Simulation summary

[r²SCAN+rVV10] C₂₀H₁₆Cl₂O₄S₂ (P1̄): C 2p orbital occupancy per atom = 2.9, occupied C 2p band center relative to the valence band maximum = -4.45 eV, H 1s orbital occupancy per atom = 0.7, occupied H 1s band center relative to the valence band maximum = -5.23 eV, O 2p orbital occupancy per atom = 4.8, occupied O 2p band center relative to the valence band maximum = -2.97 eV
[r2SCAN] SrAuGa6 (P4/mmm): Au 5d orbital occupancy per atom = 9.5, barycentre of the filled part of the Au 5d band referenced to the Fermi energy = -5.74 eV, Ga 4s orbital occupancy per atom = 1.1, barycentre of the filled part of the Ga 4s band referenced to the Fermi energy = -6.57 eV, Ga 4p orbital occupancy per atom = 2.2, barycentre of the filled part of the Ga 4p band referenced to the Fermi energy = -3.54 eV